First-principles data

Formula & System & Theory & Remark & Quadrupole coupling C_Q of ¹⁷O [MHz] & Field-gradient asymmetry η \\
\hline
amorphous InGaZnO$_4$ quenched at 270 K/ps & O atom (bonded to 1 In, 2 Ga and 1 Zn; 2.69 Å from the defect) at interstitial H (charge -1; as a hydroxyl; nearest metals Ga at 2.5 Å, Ga at 2.6 Å, Zn at 2.6 Å, In at 2.7 Å and Ga at 2.8 Å) & r2SCAN & such values missed their lab check; a learned potential made the glass; it may ionize in a larger cell; metals trap two of the electrons, and in HSE06 such forms are almost never as stable as charge +1; includes a lasting rearrangement of the glass & -2.26 & 0.29 \\